DFT results

When the etch step (*Si)3SiH + Br2(g) → (*Si)2SiHBr + *SiBr (Br2 breaking the Si-Si back bond) on (111) surface of silicon with one H atop every top-layer Si atom (in-plane supercell area: 1.15 nm2) is calculated with transition-state theory on r²SCAN+rVV10 (remark: this method missed its lab check on barriers; a lower path may exist), the log10 of the rate of crossing the barrier in s⁻¹ (from the gas at 1 Torr, per free site, 25 °C) is -9.2, the log10 of the rate of crossing the barrier in s⁻¹ (from the gas at 1 Torr, per free site, 250 °C) is -4.3, the log10 of the rate of crossing the barrier in s⁻¹ (from the gas at 1 Torr, per free site, 600 °C) is -1.6, the log10 of the rate constant of crossing the barrier in s⁻¹ (from the adsorbed state, 25 °C) is -3.3, the log10 of the rate constant of crossing the barrier in s⁻¹ (from the adsorbed state, 250 °C) is 3.5 and the log10 of the rate constant of crossing the barrier in s⁻¹ (from the adsorbed state, 600 °C) is 7.0.
When the reaction O-SiHMe(OEt)* + H2O → O-SiHMe(OH)* + EtOH (co-reactant's ligand exchange; following O-H* + SiHMe(OEt)2 → O-SiHMe(OEt)* + EtOH; the grafted Si is bonded to one O of the surface) on amorphous SiO₂ with 4.1 OH/nm² (1.45 nm² simulation cell) is calculated with transition-state theory on RPBE//r²SCAN+rVV10 (remark: r2SCAN+rVV10 missed its lab check on barriers; one patch of a glass that a learned potential made), the log10 of the rate of crossing the barrier in s⁻¹ (from the gas at 1 Torr, per free site, 100 °C) is -12.9, the log10 of the rate of crossing the barrier in s⁻¹ (from the gas at 1 Torr, per free site, 200 °C) is -9.9, the log10 of the rate of crossing the barrier in s⁻¹ (from the gas at 1 Torr, per free site, 300 °C) is -8.0, the log10 of the rate of crossing the barrier in s⁻¹ (from the gas at 1 Torr, per free site, 400 °C) is -6.6 and the log10 of the rate constant of crossing the barrier in s⁻¹ (from the adsorbed state, 100 °C) is -4.7.